First-principles data

Sc3AuGa3 (Imm2) | DFT (r2SCAN) | worst-axis ρ0λ: 46.8 ×10⁻¹⁶ Ω m² | spin polarization of the current: 10 %
Ca2Co2SiC (#71) | DFT (r2SCAN) (remark: metallic, and in good metals electrons carry most of the heat) | B/G ratio: 2.15 | vl: 6.41 km s⁻¹ | shear-wave speed cs: 3.43 km s⁻¹ | mean sound speed: 3.83 km s⁻¹ | ΘD: 445 K | minimum lattice thermal conductivity κ_min: 1.1 W/(m·K)
Fe2RhPt (Cmmm) | DFT (r2SCAN) | magnitude of the Fe spin magnetic moment with spin-orbit coupling: 3.33 μ_B
norrishite (KLiMn2Si4O12) | r2SCAN+U | theoretical energy gap: 2.72 eV
SrB2S3O13 (Pnma) | DFT (r2SCAN) | effective mass of electrons along the crystallographic a axis: 0.57 m₀ | electron effective mass me* along the c direction: 0.57 m₀ | b-axis electron effective mass: 0.61 m₀
C18H48GeSi3Sn (#146) | r2SCAN+rVV10 | silicon electric field gradient (Vzz): 1.70 ×10²¹ V/m² | asymmetry parameter η of the Si EFG tensor: 0.08
NiPd4Au2 (Cmmm) | DFT (r2SCAN) | Fermi-level density of states: 0.60 per eV per atom
strontium scandium bismuth arsenide (Sr2Sc2Bi2As) (#139) | r2SCAN+rVV10 | N(EF) with SOC: 0.74 per eV per atom
TiRhAl intermetallic (#189) | DFT (r2SCAN) | K0: 173 GPa
Rb2TaI2Br4 (#69) | r2SCAN+rVV10 | E above hull: 3 meV/atom | cohesive energy: 3.45 eV atom⁻¹ | ρ: 4.85 g/cm3 | ΔHf (incl. SOC): -1.351 eV atom⁻¹
scandium oxide (Sc4O5) (#87) | DFT (r2SCAN) | interband contribution to ε2 at 3 eV: 0.57 | interband contribution to ε2 at 5 eV: 0.66
Cu3AsSe2S2 (#5) | HSE06 + spin-orbit coupling | conduction-band effective mass along the lightest axis: 0.34 m₀ | maximum electron effective mass m*e,max over all directions: 0.47 m₀ | me* (DOS): 0.58 m₀ | effective conduction band density of states (300 K): 1.1e+19 per cm³ | hole effective mass: 0.58 m₀ | smallest principal hole effective mass: 0.39 m₀
Li3Si9B36C (#160) | DFT (r2SCAN) | cell volume per atom: 9.8 Å³ per atom
LaSeCl (#62) | r2SCAN+rVV10 | elastic stiffness C11: 111 GPa | elastic stiffness C12: 53.3 GPa | elastic stiffness C13: 44.1 GPa | elastic stiffness C22: 110 GPa | elastic stiffness C23: 52.6 GPa | elastic stiffness C33: 118 GPa
Mg2Pd9Sn intermetallic (#107) | DFT (r2SCAN) | bare conduction-electron plasma energy Ep: 3.61 eV | smallest principal Drude plasma energy ħω_p: 3.43 eV | −ε′/ε″ (633 nm): 0.53 | opaque-surface solar absorptance α_sol: 34 % | visible transmittance T_vis at a film thickness of 10 nm: 26 % | spectral extent of optical hyperbolicity: 0.00 eV
TiPd2Cu2 intermetallic (#12) | DFT (r2SCAN) | interband contribution to ε2 at 0.5 eV: 28 | interband contribution to ε2 at 0.75 eV: 23 | interband contribution to ε2 at 1 eV: 24 | interband contribution to ε2 at 1.25 eV: 29 | interband contribution to ε2 at 1.5 eV: 33 | interband contribution to ε2 at 2 eV: 25